DFT results

compound & space group & case & theory & remark & electron affinity (EA) [eV] & measured \\
\hline
α-SnS & Pnma & (110) surface, 5.7 Å film & PBE0@PBE & - & 3.92 & SnS (Pnma): electron affinity = 3.65 eV (single crystal, 300 K, XPS and IPES) \\
O5 Ti1 W1 & Pmn2$_1$, #31 & (100) slab, 7.6-Å-thick slab & DFT-r2SCAN & - & 4.76 & - \\
CsI (cesium iodide) & - & (001)-oriented film, ~12 Å thick, outermost Cs replaced by Rb & HSE06@PBE & - & 1.68 & - \\
Ge1 Sc2 Se1 Te3 & Imm2, #44 & (100) slab, 8.7-Å-thick slab & DFT-PBE & - & 4.18 & - \\
InGaSe2 & P63mc & sheet, 1 layer & HSE06@PBE & doubtful & 4.15 & - \\
Bi2Cl3I3 & - & sheet & LAK & doubtful & 3.79 & - \\
monoclinic ZrO2 & P21/c & (001) surface, 5.2 Å film & DFT-PBEsol & - & 3.20 & ZrO2 (phase not stated): electron affinity = 2.5 eV \\
Bi1 Sb1 Se1 Te2 & R3m, #160 & 2D sheet, N = 2 layers & DFT (LDA) & doubtful & 4.46 & - \\